Computed values

Calculations on an O atom (of a hydroxyl; neighbours Ga at 1.93 Å (which has 4 O), Ga at 1.95 Å (5 O); H at 0.978 Å; 0.98 Å from the defect) at interstitial H (charge +1; as a hydroxyl; nearest metals Ga at 2.4 Å, Ga at 2.5 Å, Zn at 2.7 Å, Ga at 3.0 Å and Ga at 3.1 Å) in a-InGaZnO₄ with LAK on r2SCAN geometries (remark: such values missed their lab check; a learned potential made the glass) yield a ¹⁷O NMR quadrupolar coupling parameter C_Q of 6.27 MHz and a quadrupole asymmetry parameter η of 0.89.
Calculations on an O atom (bonded to 2 In and 1 Ga; 2.83 Å from the defect) at interstitial H (charge -1; as H on metal; nearest metals Ga at 1.6 Å, Zn at 2.1 Å, Ga at 2.6 Å, Zn at 2.7 Å and Ga at 3.1 Å) in a-InGaZnO (In:Ga:Zn = 1:1:2) with r²SCAN (remark: such values missed their lab check; a learned potential made the glass; usually not the lowest form at this charge) yield a ¹⁷O NMR quadrupolar coupling parameter C_Q of 5.27 MHz and a quadrupole asymmetry parameter η of 0.16.
With r²SCAN, we obtain for an O atom (bonded to 3 In and 1 Zn; 2.43 Å from the defect) at an O vacancy (charge +2; the missing O was bonded to 3 In and 1 Zn; nearest metals In at 2.2 Å, In at 2.6 Å, Zn at 2.7 Å, In at 2.7 Å and In at 3.3 Å) in a-InGaZnO (In:Ga:Zn = 2:1:1) (remark: such values missed their lab check; a learned potential made the glass; includes a lasting rearrangement of the glass) a ¹⁷O NMR quadrupolar coupling parameter C_Q of 2.86 MHz and a quadrupole asymmetry parameter η of 0.29.
With LAK on r2SCAN geometries, we obtain for an O atom (bonded to 1 In and 2 Zn; 2.61 Å from the defect) at interstitial H (charge -1; as H on metal; nearest metals Zn at 1.7 Å, In at 2.0 Å, Zn at 2.4 Å, Ga at 3.2 Å and In at 3.2 Å) in a-InGaZnO (In:Ga:Zn = 4:2:3) (remark: such values missed their lab check; a learned potential made the glass; usually not the lowest form at this charge) a ¹⁷O NMR quadrupolar coupling parameter C_Q of 3.61 MHz.